Relaxed structures from a DFT study of MoBr4 adsorbed on Mo(110) precovered with 8.0 N per nm²

They can include metastable forms and reference structures, such as a clean host or a free molecule. Learned potentials proposed many of the starting structures, and made any amorphous part.

A slab (Br4Mo65N9), relaxed in rev-vdW-DF2 with the first 32 atoms held:
78
Lattice="10.9074 0 0 -3.6358 10.2836 0 0 0 25" pbc="T T F"
Mo 0 0 6
Mo 2.727 0 6
Mo 5.454 0 6
Mo 8.181 0 6
Mo -0.909 2.571 6
Mo 1.818 2.571 6
Mo 4.545 2.571 6
Mo 7.272 2.571 6
Mo -1.818 5.142 6
Mo 0.909 5.142 6
Mo 3.636 5.142 6
Mo 6.363 5.142 6
Mo -2.727 7.713 6
Mo 0 7.713 6
Mo 2.727 7.713 6
Mo 5.454 7.713 6
Mo 0.909 1.285 8.226
Mo 3.636 1.285 8.226
Mo 6.363 1.285 8.226
Mo 9.089 1.285 8.226
Mo 0 3.856 8.226
Mo 2.727 3.856 8.226
Mo 5.454 3.856 8.226
Mo 8.181 3.856 8.226
Mo -0.909 6.427 8.226
Mo 1.818 6.427 8.226
Mo 4.545 6.427 8.226
Mo 7.272 6.427 8.226
Mo -1.818 8.998 8.226
Mo 0.909 8.998 8.226
Mo 3.636 8.998 8.226
Mo 6.363 8.998 8.226
Mo 4.539 2.588 10.407
Mo 9.964 2.568 10.412
Mo 0.917 5.09 10.375
Mo 6.376 5.156 10.43
Mo 8.172 7.715 10.383
Mo 5.424 0.052 10.501
Mo 7.227 2.58 10.511
Mo -1.793 5.12 10.462
Mo 3.647 5.131 10.458
Mo 0.007 7.653 10.495
Mo 2.74 7.71 10.494
Mo 5.459 7.71 10.476
Mo -0.915 10.245 10.458
Mo -3.633 10.28 10.508
Mo 4.556 10.28 10.471
Mo 1.827 2.507 10.552
Mo 0.024 3.734 12.553
Mo 1.526 6.17 12.569
Mo 7.425 6.385 12.58
N -0.062 7.471 12.618
Mo 1.136 9.116 12.645
Mo 3.423 1.252 12.711
Mo 9.079 1.39 12.659
N 1.72 2.546 12.737
Mo 3.019 4.03 12.672
N 2.686 7.744 12.746
Mo -1.594 8.787 12.692
Mo 6.12 1.56 12.812
Mo 8.268 3.783 12.762
Mo 5.58 4.206 12.754
Mo 4.47 6.662 12.764
Mo 6.491 8.809 12.824
Mo 3.818 9.378 12.768
Mo 0.645 0.93 12.925
Mo -1.113 5.992 13.401
N 4.565 2.665 13.544
N 5.993 5.813 13.747
N 7.564 0.723 13.787
N -0.257 9.92 13.763
N 5.016 8.232 13.893
N -2.973 9.518 13.881
Mo -1.135 3.975 14.973
Br 1.531 4.823 15.026
Br -0.394 1.56 15.347
Br 7.315 3.488 15.339
Br -1.622 6.355 15.871
